Simulation summary

tetragonal La$_{2}$ZrPt$_{4}$Ge$_{3}$ in #115 / r2SCAN meta-GGA / plasma frequency 3.00 eV / rms Fermi velocity 3.51 ×10⁵ m/s / resistivity times mean free path 21.3 ×10⁻¹⁶ Ω m² / lowest plasma frequency 2.33 eV / highest plasma frequency 3.28 eV / resistivity times mean free path along best axis 18.2 ×10⁻¹⁶ Ω m²
tetragonal Li$_{2}$PuPN in #140 / r2SCAN meta-GGA / mean Bader charge (Li) 0.87 e / mean Bader charge (Pu) 1.74 e / mean Bader charge (P) -1.80 e / mean Bader charge (N) -1.67 e